compound, case, functional, ZPE(separated products) − ZPE(initial state) [eV]
otherwise bare Si(001)-(2×1) with one Sn atom immediately beneath the site, "reaction Cl* + H* → HCl(g) (recombinative desorption) at neighbouring atoms of two dimers in one row (Si-Cl and Si-H), 2.36 nm² supercell", r2SCAN+rVV10, -0.08